DFT results

Within HSE06, as a correction to r²SCAN+rVV10, the (11-20) face of 8H-SiC is found to have an ionisation energy (IE) of the most stable crystal face calculated with HSE06 of 6.51 eV and a depth of the HSE06 conduction band minimum below the vacuum level of 3.86 eV. Measurements on SiC (6H, P63mc) find an electron affinity of 3.45 eV. Measurements on SiC (phase not stated) find an ionisation energy of 6.46 eV (p-type; sum of electron affinity and band gap). The (0 1 0) face of orthorhombic MgGeN2 (Pna21, No. 33) was studied in HSE06, as a correction to r²SCAN+rVV10, where its ionisation energy (IE) of the most stable crystal face calculated with HSE06 equals 6.42 eV and its depth of the HSE06 conduction band minimum below the vacuum level equals 2.24 eV. The (0 1 0) face of orthorhombic In4Ba5Te4S7 (Imm2, No. 44) was studied in HSE06, as a correction to r²SCAN+rVV10, where its ionisation energy (IE) of the most stable crystal face calculated with HSE06 equals 5.72 eV and its depth of the HSE06 conduction band minimum below the vacuum level equals 3.67 eV. Within HSE06, as a correction to r²SCAN+rVV10, the (100) surface of CsCuTeS3 (P213) (remark: about 0.4 eV less on a face of like energy) is found to have an ionisation energy (IE) of the most stable crystal face calculated with HSE06 of 6.02 eV and a depth of the HSE06 conduction band minimum below the vacuum level of 3.26 eV. Within HSE06, as a correction to r²SCAN+rVV10, the (1 1 1) face of cubic Y3HoO6 (Ia-3, No. 206) (remark: 4f levels left out) is found to have an ionisation energy (IE) of the most stable crystal face calculated with HSE06 of 6.90 eV and a depth of the HSE06 conduction band minimum below the vacuum level of 1.30 eV. The (001) surface of As2S3 (P-1) was studied in HSE06, as a correction to r²SCAN+rVV10, where its ionisation energy (IE) of the most stable crystal face calculated with HSE06 equals 6.05 eV and its depth of the HSE06 conduction band minimum below the vacuum level equals 4.26 eV. Within HSE06, as a correction to r²SCAN+rVV10, the (2 2 -1) face of monoclinic LaAgC2O6 (C2/c, No. 15) is found to have an ionisation energy (IE) of the most stable crystal face calculated with HSE06 of 7.24 eV and a depth of the HSE06 conduction band minimum below the vacuum level of 2.26 eV. Within HSE06, as a correction to r²SCAN+rVV10, the (0001) face of trigonal Bi2Pb2Po2S3 (P-3m1, No. 164) is found to have an ionisation energy (IE) of the most stable crystal face calculated with HSE06 of 4.78 eV and a depth of the HSE06 conduction band minimum below the vacuum level of 4.16 eV. The (0001) face of rhombohedral ZnBa3O4 (R-3c, No. 167) was studied in HSE06, as a correction to r²SCAN+rVV10, where its ionisation energy (IE) of the most stable crystal face calculated with HSE06 equals 3.58 eV and its depth of the HSE06 conduction band minimum below the vacuum level equals 0.11 eV. The (0 0 1) face of orthorhombic Ba2SeO5 (Pnma, No. 62) was studied in HSE06, as a correction to r²SCAN (remark: the crystal distorts in a learned potential), where its ionisation energy (IE) of the most stable crystal face calculated with HSE06 equals 6.59 eV and its depth of the HSE06 conduction band minimum below the vacuum level equals 1.96 eV. The (011) surface of BaTeS3 (Pnma) was studied in HSE06, as a correction to r²SCAN+rVV10 (remark: about 0.7 eV more on a face of like energy), where its ionisation energy (IE) of the most stable crystal face calculated with HSE06 equals 5.26 eV and its depth of the HSE06 conduction band minimum below the vacuum level equals 2.58 eV. The (001) surface of PbZrO4 (I41/a) was studied in HSE06, as a correction to r²SCAN+rVV10 (remark: about 0.8 eV less on a face of like energy), where its ionisation energy (IE) of the most stable crystal face calculated with HSE06 equals 8.07 eV and its depth of the HSE06 conduction band minimum below the vacuum level equals 5.07 eV. Within HSE06, as a correction to r²SCAN+rVV10, the (1 1 0) face of tetragonal GaCd2CuTe4 (I-42m, No. 121) is found to have an ionisation energy (IE) of the most stable crystal face calculated with HSE06 of 5.41 eV and a depth of the HSE06 conduction band minimum below the vacuum level of 3.90 eV. Within HSE06, as a correction to r²SCAN+rVV10, the (1 0 0) face of orthorhombic MgSiN2 is found to have an ionisation energy (IE) of the most stable crystal face calculated with HSE06 of 6.20 eV and a depth of the HSE06 conduction band minimum below the vacuum level of 0.63 eV. The (1 0 0) face of tetragonal GaInZnTe4 (I-4, No. 82) was studied in HSE06, as a correction to r²SCAN+rVV10 (remark: about 0.3 eV less on a face of like energy), where its ionisation energy (IE) of the most stable crystal face calculated with HSE06 equals 5.91 eV and its depth of the HSE06 conduction band minimum below the vacuum level equals 4.15 eV.